DFT results

Calculations on the sodium thallium manganese chloride NaTl<sub>2</sub>MnCl<sub>6</sub> (space group I4/m) with GAM yield a max. atomic spin moment m<sub>s</sub> of 3.910 μB.

Calculations on the (100) surface of Pu2Pd2In (space group P4/mbm) (7.4 Å film) with r2SCAN meta-GGA (remark: not the ground state) yield an average DOS within approximately ±0.2 eV of the Fermi level of 0.960 states/eV per atom, a spin polarisation near the Fermi level of 29.73 % and a max. atomic spin moment m<sub>s</sub> of 5.507 μB.

With DFT (PBEsol), we obtain for a (010)-oriented intermetallic AgCu<sub>5</sub> surface (space group Amm2) (t<sub>film</sub> = 3.9 Å) an average DOS within approximately ±0.2 eV of the Fermi level of 0.298 states/eV per atom.

With r2SCAN meta-GGA, we obtain for As substituting for Se (site 1 of 2) in ScInSe2 (space group R3m) (1 in 26) (remark: doubtful: the cells may differ in a second way, such as a distortion that only some of them made, so their differences needn't come from the stated change) a c-axis lattice parameter of 23.60 Å and a relative change in volume per atom of 1.161 %.